DFT results

1. amorphous InGaZnO4 generated with a cooling rate of 270 K/ps, Ga atom (neighbours O at 1.80, 1.83 and 1.90 Å; H at 1.58 Å; nearest metal In at 2.95 Å; 1.58 Å from the defect) at an O vacancy holding one H (charge +1; as H on metal; the missing O was bonded to 2 In and 1 Ga; nearest metals Ga at 1.9 Å, In at 2.1 Å, In at 2.5 Å, Ga at 3.5 Å and In at 3.5 Å): HSE06 ΔSCF on r2SCAN geometries (remark: not checked against measurements; a learned potential made the glass; without the cell's charged background, about 0.2 eV higher per unit of positive charge) Ga 2p binding energy relative to the average for gallium in the defect-free film 0.09 eV